Computed values

Crystal & Symmetry & System & Method & Work function φ [eV] \\
\hline
Y3NiCu2Al3 & P-62m & (10-10) surface, 12.0 Å film & r2SCAN meta-GGA & 3.0 \\
tetragonal ZrNbGa(100) & P4/nmm & 7.6 Å thick layer & optB88-vdW & 3.9 \\